Calculated properties

We ran DFT (r2SCAN) on Mg6In5 (Cmmm) and found that its 400–700 nm absorption cross section per volume of a sphere in water in the small-particle limit is 7.5 μm²/μm³ and its 700–1350 nm absorption cross section per volume of a sphere in water in the small-particle limit is 2.5 μm²/μm³.
When monoclinic As2 O1 Zr6 (C2/m) is calculated with DFT (r2SCAN), the 400–700 nm absorption cross section per volume of a sphere in water in the small-particle limit is 15 μm²/μm³ and the 700–1350 nm absorption cross section per volume of a sphere in water in the small-particle limit is 5.1 μm²/μm³.
We ran DFT (r2SCAN) on cubic cobalt iron sulfide (Co$_{3}$FeS$_{4}$) (P$\bar{4}$3m) and found that its 400–700 nm absorption cross section per volume of a sphere in water in the small-particle limit is 21 μm²/μm³ and its 700–1350 nm absorption cross section per volume of a sphere in water in the small-particle limit is 5.5 μm²/μm³.
When orthorhombic La$_{6}$CuAu$_{5}$ intermetallic (Immm) is calculated with DFT (r2SCAN), the 400–700 nm absorption cross section per volume of a sphere in water in the small-particle limit is 31 μm²/μm³ and the 700–1350 nm absorption cross section per volume of a sphere in water in the small-particle limit is 7.3 μm²/μm³.
We ran DFT (r2SCAN) on hexagonal Zr$_{4}$Ti$_{3}$ intermetallic (P6$_{3}$/m) and found that its 400–700 nm absorption cross section per volume of a sphere in water in the small-particle limit is 12 μm²/μm³ and its 700–1350 nm absorption cross section per volume of a sphere in water in the small-particle limit is 3.7 μm²/μm³.
We ran DFT (r2SCAN) on hexagonal thulium iridium boride (TmIr$_{3}$B$_{2}$) (P6/mmm) and found that its 400–700 nm absorption cross section per volume of a sphere in water in the small-particle limit is 15 μm²/μm³ and its 700–1350 nm absorption cross section per volume of a sphere in water in the small-particle limit is 4.8 μm²/μm³.
We ran DFT (r2SCAN) on tetragonal Ba2 Bi1 Ge3 Zn4 (P$\bar{4}$m2) and found that its 400–700 nm absorption cross section per volume of a sphere in water in the small-particle limit is 12 μm²/μm³ and its 700–1350 nm absorption cross section per volume of a sphere in water in the small-particle limit is 6.2 μm²/μm³.
When Bi$_2$AlBa$_2$ (Ibam) is calculated with r²SCAN+rVV10, the 400–700 nm absorption cross section per volume of a sphere in water in the small-particle limit is 11 μm²/μm³ and the 700–1350 nm absorption cross section per volume of a sphere in water in the small-particle limit is 5.4 μm²/μm³.
When tetragonal Ti$_{2}$ZnIn intermetallic (I4/mmm) is calculated with DFT (r2SCAN), the 400–700 nm absorption cross section per volume of a sphere in water in the small-particle limit is 15 μm²/μm³ and the 700–1350 nm absorption cross section per volume of a sphere in water in the small-particle limit is 5.0 μm²/μm³.
We ran DFT (r2SCAN) on tetragonal ZrV$_{2}$Al$_{5}$ intermetallic (I4/mmm) and found that its 400–700 nm absorption cross section per volume of a sphere in water in the small-particle limit is 13 μm²/μm³ and its 700–1350 nm absorption cross section per volume of a sphere in water in the small-particle limit is 5.2 μm²/μm³.
We ran DFT (r2SCAN) on orthorhombic Ba$_{4}$Cu$_{3}$In intermetallic (Pmm2) and found that its 400–700 nm absorption cross section per volume of a sphere in water in the small-particle limit is 31 μm²/μm³ and its 700–1350 nm absorption cross section per volume of a sphere in water in the small-particle limit is 6.9 μm²/μm³.
When monoclinic magnesium nickel silicide (Mg$_{3}$NiSi$_{3}$) (C2/m) is calculated with DFT (r2SCAN), the 400–700 nm absorption cross section per volume of a sphere in water in the small-particle limit is 10 μm²/μm³ and the 700–1350 nm absorption cross section per volume of a sphere in water in the small-particle limit is 7.3 μm²/μm³.